Within r2SCAN+rVV10, a surface O atom (bonded to H and 2 Al, and to In of the adsorbate; donating 2 H bonds to O; level with the adsorbate-free surface's top heavy atom; one of 3 alike) beside intact adsorbed InI3 on hydroxylated α-Al₂O₃(0001) surface with 15.3 bridging OH groups per nm² (coverage = 0.73/nm2) is found to have a bond length O-H of 0.98 Å, a shortest bond length O-Al of 1.87 Å, a longest bond length O-Al of 1.98 Å, a bond length O-In (to the adsorbate) of 2.31 Å and a shortest hydrogen-bond length from H to its acceptor (donated to O) of 2.06 Å.